We ran HSE06 (partly with r2SCAN force constants) + T-matrix and Boltzmann transport on a Ta substitutional on C (Ta_C) in 4H-silicon carbide (4H polytype, Ta displaced from the quasi-cubic C site into a vacancy-interstitial-like configuration, q = +3, defect density 1e20 cm^-3, without phonon-carrier scattering) (remark: the same calculation in r2SCAN missed its lab check on dopants that give free carriers; the defect's scattering is probably a little low; from a small supercell, whose images affect the defect strongly) and found that its mean phonon-defect scattering rate (2 THz) is 5.2 ns⁻¹, its mean phonon-defect scattering rate (3 THz) is 120 ns⁻¹, its mean phonon-defect scattering rate (4 THz) is 580 ns⁻¹, its mean phonon-defect scattering rate (6 THz) is 310 ns⁻¹, its mean phonon-defect scattering rate (8 THz) is 230 ns⁻¹ and its mean phonon-defect scattering rate (12 THz) is 230 ns⁻¹.